Q: What does DFT-PBEsol give for tetragonal calcium scandium vanadium oxide Ca₂ScVO₆ (I4/m)?
A: The average volume per atom is 11.3 Å³ per atom.

Q: What does DFT-PBEsol give for the orthorhombic Mn-Co-Pt-Ni compound MnCoPtNi (110) surface (Pmm2) (6.4 Å thick layer)?
A: The electronic DOS in a window of about ±0.2 eV centered on the Fermi energy is 1.152 states/eV per atom, the spin polarisation in the vicinity of the Fermi level is -43.10 % and the largest local spin magnetic moment μ_spin is 3.684 μ_B.